First-principles data

We ran r²SCAN+rVV10 on rescaled rev-vdW-DF2 geometries on atomic chlorine incorporated interstitially just below the (110)-oriented W surface (energetically most favourable site 2.15–4.3 Å into the slab, at 1.8 Cl atoms per square nanometre) (remark: the same calculation in rev-vdW-DF2 missed its lab check on pure metals; metastable, as a structure with a displaced host atom lies over 1 eV lower) and found that its ΔE_abs(Cl) vs. HCl(g) − ½ H₂(g) (< 0 exothermic) is 8.80 eV. We ran BEEF-vdW on rescaled rev-vdW-DF2 geometries on F absorbed interstitially just beneath the Ti₅Si₃(0001) surface with Si/Ti termination (energetically most favourable site 2.15–4.3 Å into the slab, at 2.1 F atoms per square nanometre) (remark: the same calculation in rev-vdW-DF2 missed its lab check on pure metals) and found that its ΔE_abs(F) vs. HF(g) − ½ H₂(g) (< 0 exothermic) is -1.27 eV. When subsurface interstitial Cl under the N-terminated ε-TaN(10-11) surface (1.2 Cl atoms/nm², most stable site 2.15 to 4.3 Å deep) is calculated with RPBE on rescaled rev-vdW-DF2 geometries (remark: the same calculation in rev-vdW-DF2 missed its lab check on pure metals; metastable, as a structure with a displaced host atom lies lower), the ΔE_abs(Cl) vs. HCl(g) − ½ H₂(g) (< 0 exothermic) is 7.80 eV and the relative energy vs. surface Cl is 9.83 eV. When subsurface fluorine occupying an interstitial position in Al-terminated theta-CuAl₂(001) (most stable subsurface site within 2.15 Å of the surface, 1.4 F per nm²) is calculated with r²SCAN+rVV10 on rescaled rev-vdW-DF2 geometries (remark: the same calculation in rev-vdW-DF2 missed its lab check on pure metals), the ΔE_abs(F) vs. HF(g) − ½ H₂(g) (< 0 exothermic) is -0.36 eV. When H absorbed interstitially beneath the Si/Ti mixed-terminated (131) surface of C54-type TiSi₂ (a < b < c convention, 1.4 H nm⁻², most stable subsurface site at a depth of 2.15–4.3 Å) is calculated with BEEF-vdW on rescaled rev-vdW-DF2 geometries (remark: the same calculation in rev-vdW-DF2 missed its lab check on pure metals), the absorption energy per H atom with respect to H₂ gas (negative when exothermic) is 0.64 eV and the relative energy vs. surface H is 0.78 eV. When an interstitial F atom beneath the ScSi(010) surface with Sc termination (axis convention c < a < b, Γ_F = 1.7 nm⁻², preferred site 0–2.15 Å deep) is calculated with rev-vdW-DF2 (remark: this method missed its lab check on pure metals; run without spin, though it may be magnetic; metastable, as a structure with a displaced host atom lies lower), the ΔE_abs(F) vs. HF(g) − ½ H₂(g) (< 0 exothermic) is 1.03 eV and the relative energy vs. surface F is 3.34 eV. When B absorbed interstitially just beneath the NiSi(010) surface with Ni/Si termination (b < a < c setting, B coverage 1.7 nm⁻², lowest-energy site ≤ 2.15 Å deep) is calculated with rev-vdW-DF2 (remark: this method missed its lab check on pure metals; a host atom moved far off its site; metastable, as a structure with a displaced host atom lies over 1 eV lower), the incorporation energy of B with μ_B = E(BH₃) − 3/2 E(H₂) (gas-phase molecules, negative when exothermic) is 0.36 eV and the relative energy vs. surface B is 0.82 eV. When P absorbed interstitially just beneath the CoSi₂(110) surface with Co/Si termination (energetically most favourable site 2.15–4.3 Å into the slab, at 1.2 P atoms per square nanometre) is calculated with r²SCAN+rVV10 on rescaled rev-vdW-DF2 geometries (remark: the same calculation in rev-vdW-DF2 missed its lab check on pure metals), the incorporation energy of P with μ_P = E(PH₃) − 3/2 E(H₂) (gas-phase molecules, negative when exothermic) is 2.63 eV and the relative energy vs. surface P is 3.70 eV.